crystal & system & method & remark & theoretical change in the gap between the host-like VBM and CBM on doping [eV] \\
\hline
4H-SiC (P63mc) with V on 6.25% of the Si sites (3.0×10²¹ cm⁻³) & periodic array of neutral dopants, site beside 4 C (quasi-cubic), at the undoped r2SCAN lattice, no spin-orbit coupling & TASK on r²SCAN geometries & not checked against measurements & 0.095 \\
Si3Ge (P-4m2) doped with gallium to 2.5×10²⁰ cm⁻³ (0.694% of the silicon sites) & ordered alloy, neutral dopants (periodic supercell), site neighbored by 2 Si and 2 Ge, pristine r2SCAN lattice, site symmetry mm2, spin-orbit coupling excluded & LAK on r²SCAN geometries & the same calculation in HSE06 missed its lab check; another form is close in energy, and other methods may prefer it & -0.049 \\
BP:Si (F-43m, [Si] = 2.7×10²¹ cm⁻³, 6.25% of the P sublattice) & non-SOC calculation, ordered array of neutral impurities, host at its undoped r2SCAN lattice constants & TASK on r²SCAN geometries & the same calculation in HSE06 missed its lab check & -0.137 \\
GaP:Cd (F-43m, [Cd] = 1.5×10²¹ cm⁻³, 6.25% of the Ga sublattice) & non-SOC calculation, ordered array of neutral impurities, host at its undoped r2SCAN lattice constants & r2SCAN & the same calculation in HSE06 missed its lab check & -0.064 \\
GaSb:Ge (F-43m, [Ge] = 1.1×10²¹ cm⁻³, 6.25% of the Sb sublattice) & periodically repeated neutral impurity, at the pure host's r2SCAN+rVV10 lattice constants, SOC not included & LAK on r²SCAN geometries & the same calculation in HSE06 missed its lab check & -0.070 \\
La-substituted InGaZnO4 (R3m, 11.1% of the Zn sublattice, 1.4×10²¹ cm⁻³) & non-SOC calculation, crystal with distinct Ga and Zn layers, ordered array of charge-neutral dopants, undoped lattice constants from r2SCAN & TASK on r²SCAN geometries & the same calculation in HSE06 missed its lab check & 0.185 \\
substitutionally Cl-doped Zn2SnO4 (P4122) (3.12% of O sites, 1.5×10²¹ cm⁻³) & periodic array of neutral dopants, site beside 3 Zn and 1 Sn, at the undoped r2SCAN lattice, site symmetry 1, no SOC & HSE06 on r²SCAN geometries & this method missed its lab check & -0.108 \\
heavily magnesium-doped 4H-SiC (P6_3mc) with 1.56% carbon-site substitution (7.6×10²⁰ cm⁻³) & neutral periodic dopants at a hexagonal site (4 Si neighbours), undoped r2SCAN lattice, m site symmetry, no spin-orbit & LAK on r²SCAN geometries & not checked against measurements; another form is close in energy, and other methods may prefer it; other states lie between the host-like edges & 0.170 \\